Compound, Symmetry, Case, Theory, Remark, Result
ordered Hf0.5Zr0.5O2, Pc, "oxygen divacancy (V(O)–V(O)), on the O site with 2 Hf + 2 Zr neighbours at a mean 2.19 Å and the O site with 2 Hf + 2 Zr neighbours at a mean 2.19 Å, net spin 1 μB at charge +1 and 0 μB at charge 0, in a metastable form at charge +1", HSE06 hybrid DFT, such values missed their lab check, emission width at 0 K (electron capture at charge +1) 0.44 eV
monoclinic hafnium(IV) oxide, -, "vacancy-C pair (V(O)–C(O)), on the O site with 4 Hf neighbours at a mean 2.20 Å and the O site with 3 Hf neighbours at a mean 2.08 Å, net spin 0 μB at charge 0 and 1 μB at charge -1", HISS, the host also self-traps holes; such values missed their lab check, emission width at 0 K (hole capture at charge -1) 0.50 eV
alpha-quartz SiO2, P3221, "Hf on Si's site next to interstitial F, net spin 1 μB at charge 0 and 0 μB at charge -1, in a metastable form at charge -1", DD-r²SCAN, such values missed their lab check, emission width at 0 K (electron capture at charge 0) 0.77 eV; emission width at 0 K (hole capture at charge -1) 0.66 eV
4H-carborundum, -, "Sc-O pair (Sc(Si)–O(C)), on the hexagonal site of C and the quasi-cubic site of Si, net spin 1 μB at charge 0 and 0 μB at charge -1", HSE06 hybrid DFT, such values missed their lab check, emission width at 0 K (hole capture at charge -1) 0.46 eV
zinc-blende Si0.5Ge0.5, F-43m, "O-H pair (O(i)–H(i)), an ordered alloy, net spin 0 μB at charge +1 and 1 μB at charge 0, in a metastable form at charge 0", HSE06 hybrid DFT, one charge is never the lowest (negative U); one charge would lose its carrier to a band; depends on the cell's size; such values missed their lab check, emission width at 0 K (hole capture at charge 0) 0.06 eV
rutile tin(IV) oxide, P4_2/mnm, "Co on the Sn site (Co(Sn)), net spin 2 μB at charge +1 and 1 μB at charge 0", HSE06 hybrid DFT, the spin is unsure; such values missed their lab check, emission width at 0 K (electron capture at charge +1) 0.43 eV
A-lanthanum sesquioxide, -, "Sn on the La site (Sn(La)), net spin 0 μB at charge -1 and 1 μB at charge -2, in a metastable form at charge -1", r2SCAN meta-GGA, one charge is never the lowest (negative U); one charge would lose its carrier to a band; the host also self-traps holes; such values missed their lab check, emission width at 0 K (hole capture at charge -2) 0.39 eV
diamond (carbon), -, "substitutional Cd (Cd(C)), net spin 2 μB at charge 0 and 1 μB at charge -1", HSE06 hybrid DFT, such values missed their lab check, emission width at 0 K (electron capture at charge 0) 0.18 eV; emission width at 0 K (hole capture at charge -1) 0.18 eV
bixbyite diindium trioxide, Ia-3, "Se on the O site (Se(O)), net spin 1 μB at charge +3 and 0 μB at charge +2, in a metastable form at charge +3", HSE06 hybrid DFT, it has rearranged away from the named sites; one charge is never the lowest (negative U); such values missed their lab check, emission width at 0 K (electron capture at charge +3) 0.47 eV
diamond cubic elemental silicon, Fd-3m, "Bi-Au pair (Bi(Si)–Au(Si)), net spin 0 μB at charge 0 and 1 μB at charge -1", DD-r²SCAN, the spin is unsure; such values missed their lab check, emission width at 0 K (electron capture at charge 0) 0.09 eV; emission width at 0 K (hole capture at charge -1) 0.09 eV